DFT results

Compound & Symmetry & Functional & Remark & Mean altermagnetic splitting in HSE06 [eV] \\
\hline
CrTlO$_3$ & Pnma, #62 & a study of an altermagnet's splitting in HSE06 (with r²SCAN+U's k-mesh correction) & from a coarse k-mesh & 0.026 \\
MnCuCl$_4$ & P2$_1$/c, #14 & a study of an altermagnet's splitting in HSE06 (with r²SCAN+rVV10's k-mesh correction) & from a coarse k-mesh & 0.065 \\
YCrS3 & Pnma & a test of r²SCAN's magnetic order (no splitting calculated) & - & 0.000 \\
TiFeSiO$_5$ & C2/c, #15 & a test of r²SCAN's magnetic order (no splitting calculated) & - & 0.000 \\
iron orthotantalate & P2/c, #13 & a test of r²SCAN+rVV10's magnetic order (no splitting calculated) & - & 0.000 \\
CrMnLi$_2$O$_4$ & C2/c, #15 & a study of an altermagnet's splitting in HSE06 (with r²SCAN+U's k-mesh correction) & - & 0.079 \\
Mn$_2$OSe & I-42d, #122 & HSE06 & - & 0.086 \\
CoF3 & P42/mnm & a study of an altermagnet's splitting in HSE06 (with r²SCAN+U's k-mesh correction) & - & 0.045 \\
chromium oxide bromide & Pmmn, #59 & a test of r²SCAN+U+rVV10's magnetic order (no splitting calculated) & - & 0.000 \\
ordered TiBr$_{0.5}$Cl$_{1.5}$ & Ima2, #46 & a study of an altermagnet's splitting in HSE06 (with r²SCAN+U+rVV10's k-mesh correction) & - & 0.026 \\
NiCO3 & R-3c & a study of an altermagnet's splitting in HSE06 (with r²SCAN+U's k-mesh correction) & - & 0.068 \\
Bi$_2$AgF$_{12}$ & P-1, #2 & a test of r²SCAN+rVV10's magnetic order (no splitting calculated) & - & 0.000 \\
NiCuK$_2$Cl$_6$ & P2$_1$/c, #14 & a study of an altermagnet's splitting in HSE06 (with r²SCAN+rVV10's k-mesh correction) & from a coarse k-mesh & 0.031 \\
TlW2Cl7 & P42/mmc & a study of an altermagnet's splitting in HSE06 (with r²SCAN+U+rVV10's k-mesh correction) & - & 0.044 \\
CrZnF$_5$ & C2/c, #15 & a study of an altermagnet's splitting in HSE06 (with r²SCAN's k-mesh correction) & from a coarse k-mesh & 0.019 \\
Cr$_2$MoO$_6$H & Pmn2$_1$, #31 & a test of r²SCAN+U's magnetic order (no splitting calculated) & - & 0.000 \\
cobalt(II) pyroarsenate & Cm, #8 & a test of r²SCAN+U's magnetic order (no splitting calculated) & - & 0.000 \\
Mn$_2$RbP$_2$H & I4mm, #107 & a study of an altermagnet's splitting in HSE06 (with r²SCAN's k-mesh correction) & from a coarse k-mesh & 0.388 \\
TiBr$_2$F & P4$_2$/mmc, #131 & a test of r²SCAN+rVV10's magnetic order (no splitting calculated) & - & 0.000 \\
CsCu2F5 & C2/c & a study of an altermagnet's splitting in HSE06 (with r²SCAN's k-mesh correction) & from a coarse k-mesh & 0.070 \\
Mn$_2$NaHO$_2$ & Cmc2$_1$, #36 & a study of an altermagnet's splitting in HSE06 (with r²SCAN's k-mesh correction) & from a coarse k-mesh & 0.042 \\
dimolybdenum pentoxide & Fddd, #70 & a study of an altermagnet's splitting in HSE06 (with r²SCAN+U's k-mesh correction) & from a coarse k-mesh & 0.576 \\
D8₈ Mn$_5$Si$_3$ & - & a test of r²SCAN's magnetic order (no splitting calculated) & - & 0.000 \\
FeSiN$_2$ & Pna2$_1$, #33 & a study of an altermagnet's splitting in HSE06 (with r²SCAN's k-mesh correction) & from a coarse k-mesh & 0.016 \\
CoCrO(PO4) & C2/m & a test of r²SCAN+U's magnetic order (no splitting calculated) & - & 0.000 \\
PdMnCsF$_6$ & P4$_1$, #76 & a test of r²SCAN+rVV10's magnetic order (no splitting calculated) & - & 0.000 \\
WCu$_2$Cl$_6$ & P2$_1$/c, #14 & a test of r²SCAN's magnetic order (no splitting calculated) & - & 0.000 \\
Co2O3 & R-3c & a test of r²SCAN+U+rVV10's magnetic order (no splitting calculated) & - & 0.000 \\
FeCo$_2$Sb$_3$O$_{12}$ & I4$_1$md, #109 & a study of an altermagnet's splitting in HSE06 (with r²SCAN+U's k-mesh correction) & from a coarse k-mesh & 0.117 \\
Co2FeCl6 & Pnnm & a study of an altermagnet's splitting in HSE06 (with r²SCAN+U+rVV10's k-mesh correction) & from a coarse k-mesh & 0.043 \\
Cr$_2$BO$_3$F$_3$ & P2/c, #13 & a test of r²SCAN+U's magnetic order (no splitting calculated) & - & 0.000 \\
double perovskite IrMgLa$_2$O$_6$ & - & a test of r²SCAN's magnetic order (no splitting calculated) & - & 0.000 \\